TaSbO5 (I4mm)
functional: DFT (PBEsol)
average volume per atom: 18.6 A^3/atom